Computed values

Crystal; Case; Theory; Remark; Result
the aqueous cleavage of the Si-O bond of Si(C(CH3)3)(CH3)2-OSiH3 (a cluster model of a silylated oxide or low-k film) by water (helped by H3PO4); 3 further explicit waters, etchant at 1 mol/L, direct path with no adduct; r²SCAN-D4/SMD//B3LYP-D4; this method missed its lab check; "Gibbs free energy of the reactant complex relative to the separated reactants at 25 °C 21.6 kJ/mol; Gibbs free energy of the transition state (Si–O formation, Si–O cleavage and 2 H transfers) relative to the separated reactants at 25 °C 124.0 kJ/mol; free energy of the product complex with respect to the isolated reactants at 25 °C 26.6 kJ/mol"
aqueous Si(OH)3-OSi(OH)3 + H3PO4 reaction (Si–O cleavage, SiO2 cluster model); no extra explicit waters, [etchant] = 1 mol/L, by an associative mechanism; ωB97M-V/SMD//B3LYP-D4; this method missed its lab check; "Gibbs free energy of the reactant complex relative to the separated reactants at 25 °C -3.7 kJ/mol; ΔG_TS1 referenced to the separate reactants (Si–O bond making and H transfer, T = 25 °C) 76.0 kJ/mol; Gibbs free energy of the intermediate (adduct) relative to the separated reactants at 25 °C 66.4 kJ/mol; free energy of the product complex with respect to the isolated reactants at 25 °C 20.5 kJ/mol"
acid hydrolysis of the Si–O bond in the SiGe cluster model SiH2(GeH3)-OH by aqueous H3O⁺; explicit solvation by 3 further H2O, 1 mol dm⁻³ etchant, by an associative mechanism; PBE0-D3(BJ)/SMD//B3LYP-D4; "this method missed its lab check; probably too high, as the hydronium must stay beside the bond"; "Gibbs free energy of the reactant complex relative to the separated reactants at 25 °C 25.1 kJ/mol; Gibbs free energy of the intermediate (adduct) relative to the separated reactants at 25 °C 49.0 kJ/mol; free energy of the product complex with respect to the isolated reactants at 25 °C 23.4 kJ/mol"
acid-promoted Si-O bond cleavage of Si(CF3)(OH)2-OSiH3 by H3O⁺ in aqueous solution, a cluster model for low-k dielectrics and silane monolayers; explicit solvation by 3 further H2O, 1 mol dm⁻³ etchant, by an associative mechanism; r²SCAN-D4/SMD//B3LYP-D4; "this method missed its lab check; probably too high, as the hydronium must stay beside the bond"; "Gibbs free energy of the reactant complex relative to the separated reactants at 25 °C 30.1 kJ/mol; ΔG‡(TS1) vs. separated reactants (Si–O formation, 25 °C) 57.8 kJ/mol; Gibbs free energy of the first intermediate (adduct) relative to the separated reactants at 25 °C 51.8 kJ/mol; G(TS2) − G(separated reactants) for H transfer at 25 °C 67.3 kJ/mol; Gibbs free energy of the second intermediate (adduct) relative to the separated reactants at 25 °C 75.7 kJ/mol; TS3 free energy vs. free reactants (H transfer with Si-O bond rupture, 25 °C) 80.0 kJ/mol"